rev-vdW-DF2//r2SCAN+rVV10 gives the reaction BCl3(g) → BCl2* + Cl* (dissociative adsorption) at two neighbouring atoms of a step's edge (bare Si and bare Si) on otherwise hydrogen-terminated Si(001) 2x1 surface with non-rebonded SB-type steps (4.73 nm² surface cell) (remark: not checked against measurements) an energy of adsorption before reaction, with negative values for bound states of -0.84 eV and an energy change on going from the separated reactants to the product of -2.37 eV.

rev-vdW-DF2//r2SCAN+rVV10 predicts that the reaction O-Ru(C5H5)* + HCOOH → O-Ru(O2CH)* + CpH (co-reactant's ligand exchange; following O-H* + RuCp2 → O-Ru(C5H5)* + CpH; the grafted Ru is bonded to one O and one OH of the surface) on α-cristobalite SiO2(101) surface with a single-silanol density of 4.9 nm⁻² (1.63 nm² surface cell) (remark: not checked against measurements) has an energy of adsorption before reaction, with negative values for bound states of -0.98 eV.

RPBE//r2SCAN+rVV10 gives the etch step (*Si)GeF3 + HF(g) → *SiH + GeF4(g) (HF breaking the last Ge-Si back bond; once the site has reacted with 2 F2) on Si0.5Ge0.5(100)-(2×1), with one F on each dimer atom (at a site where one Ge atom starts bonded to F at 1.70, F at 1.74, F at 1.75, Si at 2.38 Å, 1.22 nm² cell) (remark: not checked against measurements; one random arrangement of the alloy) an energy of adsorption before the reaction step (negative if bound) of 0.11 eV, an energy of the separated products relative to the separated reactants of -0.80 eV, a final-state energy before desorption, relative to the separated reactants of -0.51 eV and a product desorption energy of -0.30 eV.